Formula	System	Functional	Remark	Result
boundary diffusion of interstitial N along the [001]-axis Σ5 (310) symmetric tilt grain boundary in CsCl-type RuAl	-	RPBE	not checked against measurements	defect formation energy at the boundary minus that of the same defect in bulk RuAl -0.73 eV
defect complex of an oxygen vacancy and an added hydrogen atom near the a-Al₂O₃/a-SiO₂ heterointerface	at a depth of 0.5 Å in amorphous SiO₂ from interface 1	HSE06	one site in one model; includes a wider rearrangement of the stack; an unsure charge correction; this method missed its lab check	(+1/-1) charge transition level above the VBM of amorphous Al₂O₃ 4.22 eV
alpha-silicon nitride	Mnᵢ	r²SCAN	-	shortest Mn–Si bond length, q = -3 2.16 Å
hydroxylated rutile SnO2(110), with 4.7 terminal OH and 4.7 bridging OH per nm²	Ga atom (in C2H6Ga; bonded to 2 C, and to 2 O of the surface) of the adsorbed product of the step O-H* + GaMe3 → O-GaMe2* + CH4, coverage 0.78 per nm²	r2SCAN ΔSCF on r2SCAN+rVV10 geometries	not checked against measurements; the product may have lower forms	ΔBE(Ga 2p3/2) relative to Ga bonded to 3 C in GaMe3(g) -0.89 eV; initial-state Ga 2p3/2 chemical shift relative to Ga bonded to 3 C in gaseous trimethylgallium (GaMe3) 0.12 eV; screening part of the Ga 2p3/2 shift with respect to Ga bonded to 3 C in gaseous trimethylgallium -1.01 eV
SiH₃Cl* → SiH₃* + Cl* step on a NiSi(111) slab with Ni/Si termination and 1.9 Me-amd per nm² already adsorbed	1.54 nm² cell, Me-amd: N,N'-dimethylacetamidinate	harmonic transition-state theory on RPBE//rev-vdW-DF2	the layer rearranges into a higher form than its reference, and a lower one may exist; the saddle has no imaginary mode on a rigid slab; the search may have missed a lower arrangement of the layer; a lower path, on which other bonds change too, may exist; the barrier may be too low, as DFT didn't follow the whole path; getting through the layer probably has a higher barrier	log10 of the reverse rate constant in s⁻¹ at 300 °C, per site at unit coverages -8.7
zinc-blende gallium(III) phosphide	Mg(Ga)–O(P) pair, charge -1, spin 1/2, about Cs symmetry, nucleus: P with 4 Ga at 2.36 to 2.38 Å, 2.38 Å from the atom with the most spin	HSE06	the isotropic part lacks core polarization	isotropic ³¹P hyperfine coupling constant 58.8 MHz; ³¹P anisotropic hyperfine coupling constant b (A∥ = a + 2b) 11.0 MHz
C on N's site near the interface of Al2O3 on GaN(0001)	1.5 Å into the GaN from interface 1, the Ga face, (0001), of GaN against Al2O3	HSE06	one site in one model; shallow levels aren't counted; includes a wider rearrangement of the stack; its depth differs with its charge	most stable defect charge state with the Fermi energy at the valence-band maximum of GaN 4 e; equilibrium charge state with EF at the conduction band edge of GaN -1 e
the gas-phase reaction Ru(C2H5)Cp(CO)2 + SiCl(OSiH3)3 → Ru(C2H5)Cl(CO)2 + Si(OSiH3)3(cyclo[CHCHCHCHCH])	second reactant: a molecular model of a chloride; surface modeled: silica	ωB97X-D3(BJ)	-	length of the newly formed Ru–Cl bond in the first product 2.32 Å; BO_Mayer(Ru–Cl) of the new bond in product 1 0.84; Hirshfeld atomic charge of ruthenium in product 1 0.35 e; new Si–C bond length in the second product 1.87 Å; Mayer's bond order for the new silicon-carbon bond in the second-listed product 0.98; Si Hirshfeld charge (reaction site, product 2) 0.56 e